Simulation summary

Task: estimate the HSE06 hybrid DFT result for the scandium-zirconium pair (Sc_Al–Zr_Al) in AlN (charge -1, spin 1, about Cs symmetry, nucleus: Zr with 5 N at 2.09 to 2.71 Å, part of the defect and with the most spin) (remark: hardly checked against measurements for such a metal; much of the isotropic part may be the PAW potential's error; the isotropic part is numerically unsure by about 3 MHz; the orbital term is left out, and may be large; the isotropic part lacks core polarization).
Answer: isotropic ⁹¹Zr hyperfine coupling a 20.3 MHz